Crystal; Symmetry; Case; Functional; Remark; Result
fragmentation of surface-bound SiIN(C(CH₃)(NCH₃))(CH₃) into SiI and N,N'-dimethylacetamidinate (Me-amd) adsorbates on MnP-type RhSi(011) with silicon termination (lattice constants b < a < c); -; Me-amd: N,N'-dimethylacetamidinate; rev-vdW-DF2; this method missed its lab check; transition-state energy relative to the adsorbed reactant 0.64 eV
NH₂-covered SiO₂(101) in the α-cristobalite phase with an areal density of 4.9 NH₂/nm²; -; butanethiol adsorbed, 1.63 nm² of surface per supercell; transition-state theory on r2SCAN+rVV10; "not checked against measurements; the slab has a lower form; the surface is metastable, as it has a lower form"; "E_a(molecular desorption, 250 °C) in the Arrhenius rate law 0.54 eV; log10 of the prefactor of molecular desorption in s⁻¹ at 250 °C 17.1; decadic logarithm of the molecular desorption rate constant in s⁻¹ at 150 °C 10.6; decadic logarithm of the molecular desorption rate constant in s⁻¹ at 250 °C 11.8; decadic logarithm of the molecular desorption rate constant in s⁻¹ at 350 °C 12.7"
solid Zn(C9H12N2)(acac)2 (C9H12N2 has SMILES c1cc(N2CCCC2)ccn1); -; molecular crystal, space group Fdd2, 2 formula units per primitive cell; rev-vdW-DF2; "this method missed its lab check on differences between like compounds; this functional's sublimation energies depend on the pseudopotentials"; "static sublimation energy without vibrational contributions 202.4 kJ/mol; enthalpy of sublimation at 298 K, estimated as the static sublimation energy minus 2RT 197.4 kJ/mol; E(unrelaxed isolated molecule) − E(crystal per molecule) 213.1 kJ/mol; molecular relaxation energy (gas-phase minimum minus isolated molecule at its crystal geometry) -10.7 kJ/mol"
otherwise hydrogen-terminated 4H-SiC(0001̄) surface with steps one bilayer high; -; "reaction SiH2Cl* + H* → SiH2* + HCl(g) (elimination from an adsorbed fragment; the group's Cl leaves with the other site's H, and its Si atom bonds to that site) at an atom of a step's edge and the lower terrace's nearest (Si-SiH2Cl and C-H), slab model with a 2.62 nm² lateral cell"; transition-state theory on ωB97M-V//r2SCAN+rVV10; not checked against measurements; "log10 of the rate constant in s⁻¹ at 1100 °C 1.9; log10 of the rate constant in s⁻¹ at 1350 °C 3.6; log10 of the rate constant in s⁻¹ at 1600 °C 4.9"
otherwise hydrogen-terminated Si(110) surface; -; "reaction SiH2(g) → SiH2* (addition to dangling bonds; the Si atom bridges the two sites) at two bonded surface atoms (bare Ge and bare Ge), slab model with a 1.25 nm² lateral cell"; r2SCAN+rVV10; a structure isn't fully relaxed; ZPE contribution to the overall reaction energy, from the separated reactants to the product 0.17 eV
substitutional Cl at a site 1.9 Å below the Pd(100) surface; -; -; BEEF-vdW on rescaled rev-vdW-DF2 geometries; "the same calculation in rev-vdW-DF2 missed its lab check on pure metals; metastable, as the impurity lies over 1 eV lower away from the site"; "ΔE for host + HCl(g) → host with Cl replacing one Pd + ½ H₂(g) + Pd(s) 2.08 eV; E_seg (vs. equivalent site 3.9 Å deep, negative when this site is preferred) 0.08 eV"
gaseous TaPhF4⁺; -; doublet, cation of: tetrafluoro(phenyl)tantalum; ωB97X-D3(BJ); -; zero-point energy 2.661 eV
reaction MoCp2Cl2* + H* → MoCp2Cl* + HCl* on Mo(110); -; -; r2SCAN+rVV10//rev-vdW-DF2; "the same calculation in rev-vdW-DF2 missed its lab check; the barrier may be far too high, as the path may not begin at the reactant's lowest pose; probably too high; only an estimate, as no saddle converged"; activation barrier from reactants adsorbed at infinite separation 3.20 eV
carbon; No. 227; Ce at a substitutional site (Ce_{C}), +2 charge state, 1 × 10²⁰ defects per cm³, excluding phonon scattering by free carriers; PBEsol (partly with r2SCAN force constants) + T-matrix and Boltzmann transport; "the same calculation in r2SCAN missed its lab check on dopants that give free carriers; from a small supercell, whose images affect the defect strongly"; "phonon thermal conductivity at 300 K with mean free paths limited to 20 nm by boundary scattering 58.8 W m-1 K-1; phonon thermal conductivity at 300 K with mean free paths limited to 100 nm by boundary scattering 142 W m-1 K-1; phonon thermal conductivity at 300 K with mean free paths limited to 1000 nm by boundary scattering 234 W m-1 K-1"
Au₂InGa₂; No. 194; geometry optimized at the r²SCAN level; r2SCAN + Boltzmann transport with a constant mean free path; not checked against measurements; "transverse ordinary magnetoresistance Δρ/ρ_0 (three-axis mean, B × mean free path = 100 T·nm) 1.9 %; transverse ordinary magnetoresistance Δρ/ρ_0 (three-axis mean, B × mean free path = 1000 T·nm) 42 %; relative resistivity change from orbital motion in a longitudinal magnetic field, averaged over three axes at Bℓ = 100 T nm 0.65 %; relative resistivity change from orbital motion in a longitudinal magnetic field, averaged over three axes at Bℓ = 1000 T nm 11 %"
the aqueous cleavage of the Si-O bond of Si(OH)3-OSi(OH)3 (a cluster model of SiO2) by HF2⁻; -; no further explicit waters, etchant at 1 mol/L, associative path; ωB97M-V/C-PCM//B3LYP-D4; "this method missed its lab check; with so few waters the separated reactants lie too high, so the etchant seems too reactive"; "Gibbs free energy of association of the separated reactants into the reactant complex at 25 °C -18.5 kJ/mol; G(TS1) − G(separated reactants) for Si–F formation at 25 °C 16.2 kJ/mol; Gibbs free energy of the intermediate (adduct) relative to the separated reactants at 25 °C 0.8 kJ/mol; Gibbs free energy of TS2 (Si–O bond cleavage with H transfer) relative to the separated reactants at 25 °C 25.2 kJ/mol; relative free energy of the product complex (PC) at 25 °C, with the sum of the isolated reactants set to zero -2.4 kJ/mol"
polar orthorhombic (Pca21) HfO2; -; (101) film at +3% biaxial strain, single domain, axis 1 the long one and 3 along the polarization as counted from fluorite; PBEsol; "not checked against measurements; functionals disagree widely"; effective piezoelectric coefficient d33,f of a clamped film along the film normal -2.34 pm/V